DFT results

Crystal, Method, Remark, Result
C2/m NbAs2(20-1) on Fm-3m BaO(100), r2SCAN+rVV10, this method failed a lab check: work of separation, interface separation energy 0.533 J/m^2
titanium dioxide (101) (P42/mnm) with an yttrium chromite (110) (Pnma) overlayer, r2SCAN+rVV10, -, interface separation energy 1.93 J/m^2; shortest film–substrate distance 1.89 angstrom; interface dipole (ID) -0.871 eV
"tungsten(100) (Im-3m) with a LaGa2(10-12) (P6/mmm) overlayer, coincidence cell 4", r2SCAN+rVV10, -, interface separation energy 4.15 J/m^2; shortest film–substrate distance 2.59 angstrom; contact potential -0.719 eV
tungsten diselenide (0001) (P63/mmc) with a hafnium nitride (100) (Fm-3m) overlayer, r2SCAN+rVV10, this method failed a lab check: work of separation, interface separation energy 0.873 J/m^2
lanthanum aluminate (11-20) (R-3c) with an indium phosphide (110) (F-43m) overlayer, r2SCAN+rVV10, -, interface separation energy 0.901 J/m^2; shortest film–substrate distance 2.15 angstrom; interface dipole (ID) 0.684 eV
RbSmS2(0001) (R-3m) with a Cs2P3(111) (Fmmm) overlayer, r2SCAN+rVV10, -, interface separation energy 0.325 J/m^2; shortest film–substrate distance 3.25 angstrom; interface dipole (ID) 1.92 eV
LaNi2(111) (Fd-3m) with a palladium diantimonide (111) (Pa-3) overlayer, r2SCAN+rVV10, -, interface separation energy 3.26 J/m^2; shortest film–substrate distance 2.52 angstrom; contact potential 2.05 eV
zinc telluride (110) (F-43m) with a Zr5Te6(10-11) (P-3m1) overlayer, r2SCAN+rVV10, this method failed a lab check: work of separation, interface separation energy 0.483 J/m^2